SevenNet-0 (machine-learned potential) predicts that Br5LiSn2 in P-1 (using the LiSn2Cl5 cell parameters) (remark: without LO-TO splitting) has an ω_max(Γ) of 314 cm^-1.

DFT (LDA) predicts that As2Cd in I4_122 (-0.75% uniaxial deformation along [110]) (remark: without LO-TO splitting) has an ω_max(Γ) of 258 cm^-1.

DFT (r2SCAN) predicts that LiNi9Pd2 in P-3m1 (using the LiPd2Cu9 cell parameters) (remark: without LO-TO splitting) has an ω_max(Γ) of 407 cm^-1.

PET-OMat-S (machine-learned potential) gives BLiO4Ti in I-4 (remark: without LO-TO splitting) an ω_max(Γ) of 883 cm^-1.

HSE06+D3(BJ) gives 1T-Te2V (under biaxial strain of -1.5% in the (0001) plane) (remark: without LO-TO splitting) an ω_max(Γ) of 271 cm^-1.

PET-OMat-S (machine-learned potential) predicts that Ag2Cl6PbSr in R-3 (remark: without LO-TO splitting) has an ω_max(Γ) of 216 cm^-1.

DFT (r2SCAN) gives In2MgSe4 in I422 (remark: without LO-TO splitting) an ω_max(Γ) of 253 cm^-1.

DFT-PBEsol predicts that Al4N3P in Cm (remark: without LO-TO splitting) has an ω_max(Γ) of 642 cm^-1.

DFT (r2SCAN) gives SrPb3S4 in R-3m (remark: without LO-TO splitting) an ω_max(Γ) of 250 cm^-1.

DFT (r2SCAN) gives CoZn5 in R32 (remark: without LO-TO splitting) an ω_max(Γ) of 239 cm^-1.

DFT-PBEsol gives Pb3Ge2Sn in P3m1 (remark: without LO-TO splitting) an ω_max(Γ) of 229 cm^-1.

hybrid DFT (HSE06) gives Fe2HgY3 in P4/mmm (remark: not the ground state; doubtful; without LO-TO splitting) an ω_max(Γ) of 177 cm^-1.

DFT-PBEsol predicts that C4Si2TaW in P3m1 (remark: without LO-TO splitting) has an ω_max(Γ) of 814 cm^-1.

DFT-PBEsol gives In3Al3NP5 in P3m1 (+1.5% uniaxial strain along [1-100], other dimensions held) (remark: without LO-TO splitting) an ω_max(Γ) of 506 cm^-1.

rVV10 gives SiH3Br in Cmc21 (at 2 GPa) (remark: without LO-TO splitting) an ω_max(Γ) of 2265 cm^-1.

hybrid DFT (HSE06) predicts that SnTaV2 in Cmcm (-2.25% biaxial strain in (001), no Poisson relaxation) (remark: without LO-TO splitting) has an ω_max(Γ) of 318 cm^-1.

HSEsol predicts that IrLaSr in Cmcm (remark: without LO-TO splitting) has an ω_max(Γ) of 130 cm^-1.

DFT-PBEsol gives HfMg6O8 in Fm-3m (remark: without LO-TO splitting) an ω_max(Γ) of 675 cm^-1.

DFT (r2SCAN) predicts that MnNbPt2 in I4/mmm (remark: not the ground state; without LO-TO splitting) has an ω_max(Γ) of 225 cm^-1.

hybrid DFT (HSE06) gives CaSiZn in P6_3/mmc (remark: without LO-TO splitting) an ω_max(Γ) of 323 cm^-1.

SevenNet-l3i5 (machine-learned potential) predicts that Ag2Pt3 in P-3m1 (remark: without LO-TO splitting) has an ω_max(Γ) of 167 cm^-1.

PET-OMat-S (machine-learned potential) predicts that Rh2Ta in Cmmm (remark: without LO-TO splitting) has an ω_max(Γ) of 222 cm^-1.

DFT (r2SCAN) gives AsB4P2Sb in P-4m2 (remark: without LO-TO splitting) an ω_max(Γ) of 752 cm^-1.

DFT (r2SCAN) predicts that Ca3S8SnSr3 in R-3m (+1.5% uniaxial deformation along [11-20]) (remark: without LO-TO splitting) has an ω_max(Γ) of 272 cm^-1.

DFT-PBEsol predicts that Hf4RhZn in P4/mmm (under biaxial strain of +1% in the (001) plane) (remark: without LO-TO splitting) has an ω_max(Γ) of 173 cm^-1.

DFT-PBEsol gives MgAu2Al in P4/mmm (remark: without LO-TO splitting) an ω_max(Γ) of 275 cm^-1.

rVV10 predicts that STeTi in P-3m1 (remark: without LO-TO splitting) has an ω_max(Γ) of 332 cm^-1.

DFT (r2SCAN) predicts that AlNb in Fd-3m (using the WAl cell parameters) (remark: without LO-TO splitting) has an ω_max(Γ) of 369 cm^-1.

PET-MAD-S 1.6 (machine-learned potential) predicts that KAg2SbSe3S in Cm (remark: doubtful: it relaxed to a cell whose proportions differ from the given one's by over 8%; without LO-TO splitting) has an ω_max(Γ) of 347 cm^-1.

hybrid DFT (HSE06) gives CsO4Rb2Re in I-4 (remark: without LO-TO splitting) an ω_max(Γ) of 875 cm^-1.

DFT-PBEsol gives I2OSr2 in Ibam (under biaxial strain of -1% in the (100) plane) (remark: without LO-TO splitting) an ω_max(Γ) of 455 cm^-1.

DFT-PBEsol gives wurtzite-derived Mg2SbN3 in Cmc21 (-0.8% uniaxial strain along [001]) (remark: without LO-TO splitting) an ω_max(Γ) of 733 cm^-1.